## Co4PtNi (P-6m2)
PBEsol results
v_t (polycrystal): 3.142 km/s
Θ_D (elastic): 462.9 K

## Pd3Au (Cmmm)
PBEsol results
v_t (polycrystal): 1.857 km/s
Θ_D (elastic): 252.5 K

## Co4CuIn3 (P4/mmm)
PBEsol results
v_t (polycrystal): 2.324 km/s
Θ_D (elastic): 325.0 K

## TaIrNi2 (P4/mmm), same cell size and shape as TaCoNi2
PBEsol results
v_t (polycrystal): 3.234 km/s
Θ_D (elastic): 473.6 K

## Zn2SbV3O8 (R-3m)
PBEsol results
remark: not the ground state
v_t (polycrystal): 3.198 km/s
Θ_D (elastic): 477.9 K

## InLu5N6 (C2/m)
PBEsol results
v_t (polycrystal): 3.387 km/s
Θ_D (elastic): 474.1 K

## ZrMnPd6 (P4/mmm), same cell size and shape as TaMnPd6
PBEsol results
v_t (polycrystal): 2.663 km/s
Θ_D (elastic): 363.4 K

## HfV2C2 (C2/m), C2/m ordering
PET-OMAD-S (machine-learned potential) results
v_t (polycrystal): 3.579 km/s
Θ_D (elastic): 523.6 K

## TlSbF6 (R-3)
PBEsol results
v_t (polycrystal): 1.124 km/s
Θ_D (elastic): 147.8 K

## anatase TiO2
GFN1-xTB (tight binding) results
v_t (polycrystal): 3.079 km/s
Θ_D (elastic): 475.8 K
observed: TiO2 (rutile, P42/mnm): transverse speed of sound 5.138 km/s (single crystal, 298 K, Hill average from single-crystal constants, ultrasonic pulse), Debye temperature 784.4 K (298 K, from elastic constants, Hill average of single-crystal elastic constants, ultrasonic pulse)

## BiTaO4 (P2/c)
PBEsol results
v_t (polycrystal): 2.476 km/s
Θ_D (elastic): 348.4 K

## Pt3Ni4 (R3)
PBEsol results
v_t (polycrystal): 2.411 km/s
Θ_D (elastic): 346.3 K